According to r2SCAN+rVV10, Ta3MoSiP3 (Pmm2) has a density of 10.20 g/cm3, an E_hull (compound itself excluded from the hull) of 68 meV atom⁻¹, an atomisation energy per atom of 6.64 eV atom⁻¹ and an electronic density of states at the Fermi level N(E_F) of 0.12 per eV per atom. According to r2SCAN+rVV10, NaLuO2 (I4_1/amd) has a density of 7.61 g/cm3, an E_hull (compound itself excluded from the hull) of 14 meV atom⁻¹ and an atomisation energy per atom of 5.95 eV atom⁻¹.